First-principles data

tetragonal (P42/nmc) Hf0.5Zr0.5O2 with La on 12.5% of the cation sites and compensating vacancies on 3.12% of the O sites, clamped to the polar phase's (001) plane at -2% biaxial strain, in its own lowest orientation, one quasi-random Hf14Zr14La4O62 cell
functional: r²SCAN+rVV10
remark: the tetragonal cell is distorted, and is tetragonal only on average
average QTAIM atomic charge of La: 2.14 e
average QTAIM atomic charge of Hf: 2.72 e
average QTAIM atomic charge of Zr: 2.68 e
average QTAIM atomic charge of O: -1.36 e

Fe2P-type GePt2, structure optimized with r2SCAN
functional: r²SCAN + SOC
average Fermi velocity: 7.03 ×10⁵ m/s

the aqueous oxidation of the Si-Si bond of SiH(SiH3)F-SiH3 (a cluster model of silicon) by H2O2, 3 further explicit waters, etchant at 1 mol/L, multistep oxidation
functional: B3LYP-D4/C-PCM
remark: this method missed its lab check
Gibbs free energy rise ΔG (25 °C, between the two barrier-defining points of ωB97M-V): 73.5 kJ/mol

amorphous In-Ga-Zn-O (In:Ga:Zn = 4:2:3), O atom (bonded to 4 In at 2.16 to 2.26 Å), pristine structure from quench run 2
functional: HSE06 on r²SCAN geometries
remark: such values missed their lab check; a learned potential made the glass
NQCC C_Q for ¹⁷O: 2.59 MHz

SiC (P63mc), stacking fault (4,2) on (0001), 4H polytype, Zhdanov numbers counted towards the Si face, repeated every 45 Å
functional: r²SCAN
remark: not checked against measurements
calculated bandgap narrowing: 0.415 eV
ΔE_VBM (E_VBM minus that of the perfect crystal): 0.012 eV
conduction band offset relative to the perfect crystal (positive upward): -0.403 eV

aqueous conversion of [MoO2(H3SiO4)2(OH)]⁻ (trigonal bipyramidal, singlet, ligand bound by 2 O, protonated at O ×6) to [MoO2(H2SiO4)(H3SiO4)(H2O)]⁻ (octahedral, singlet, ligand bound by 3 O, protonated at O ×5), balanced by liquid water; ligand, in any protonation state: silicate
functional: PBE0-D3(BJ)/SMD//B3LYP-D4 with no outer waters
remark: not checked against measurements
standard Gibbs energy change (ΔG°, 25 °C): 0.7 kJ/mol

adsorbate-free monoclinic HfO2(-111) surface, ordered monolayer of the sulfonic acid C18H38O3S (R-SO3H → RSO3* + H*, R = octadecyl, H* on a surface anion), surface density 4.58 molecules per nm², 2 in each cell
functional: rev-vdW-DF2
count of tail torsion angles in the gauche state: 0 per cell
average number of molecule–surface bonds: 1.5 per molecule
mean d(O_mol–Hf_surf): 2.18 Å

amorphous-phase InGaZnO4, Ga atom (bonded to 4 O at 1.78 to 1.90 Å), pristine structure from quench run 3
functional: HSE06 on r²SCAN geometries
remark: such values missed their lab check; a learned potential made the glass
NQCC C_Q for Ga-71: 17.6 MHz

Ru adatom on Ag(110)
functional: transition-state theory on PBEsol with r²SCAN+rVV10's prefactor
remark: the same calculation in r2SCAN+rVV10 missed its lab check on barriers; the adatom is metastable, as it's lower once it enters or rearranges the surface
hop frequency per pathway in the easiest direction at 25 °C: 26000 s⁻¹
hop frequency per pathway in the easiest direction at 100 °C: 1e+06 s⁻¹
hop frequency per pathway in the easiest direction at 250 °C: 6.9e+07 s⁻¹
hop frequency per pathway in the easiest direction at 400 °C: 7.1e+08 s⁻¹

the gas-phase dissociative electron attachment e⁻ + InMe2(SMe) → InMe2 + SMe⁻
functional: B2GP-PLYP-D3(BJ)//ωB97X-D3(BJ)
remark: not checked against measurements
thermodynamic energy threshold E_thr at 0 K: 1.40 eV

α-Al2O3, calcium substituting for aluminum paired with carbon substituting for aluminum, q = 0, point group C1
functional: PBEsol at r²SCAN's lattice
interatomic distance d_C–O from the defect C, averaged over 2 adjacent O atoms: 1.274 Å

C (Fd-3m), boron in an interstitial position, charge +1, atom: B with 3 C at 1.32 to 1.46 Å, part of the defect
functional: HSE06 ΔSCF on r²SCAN geometries
remark: such values missed their lab check, which had only other elements
ΔE_B(B 1s) relative to B_C (q = -1): 3.97 eV